First-principles data

Formula  Case  Theory  Remark  Isotropic hyperfine parameter a for ²⁷Al [MHz]  ²⁷Al anisotropic hyperfine constant b (A∥ = a + 2b) [MHz]
sapphire (aluminium oxide)  complex of Ca at the Al position and Mg at the Al position, charge -1, spin 1/2, about C1 symmetry, nucleus: Al with 6 O at 1.85 to 1.98 Å, 2.8 Å from the atom with the most spin  PBEsol on HSE06 geometries  the isotropic part lacks core polarization  -10.4  0.64